First-principles data

AgO3V in No. 148 / HSE / computed E_gap 2.89 eV